Calculated properties

Formula	Symmetry	System	Method	m_e* [m₀]
Al2YLaO6	I-42m, #121	uniaxial [100] strain of -3.6%, laterally clamped	PBE	0.61
ordered AlAs0.25Sb0.75	R3m, #160	+1% equibiaxial strain in (0001)	PBE	0.08